DFT results

1. F adsorbed on clean Rh(111), coverage 12.1 nm⁻², 0.75 nm² supercell: r2SCAN+rVV10 (remark: a rebuilt layer, which a real surface needn't reach; r2SCAN+rVV10's magnetism here may be an artefact) nbb,broken per simulation cell 9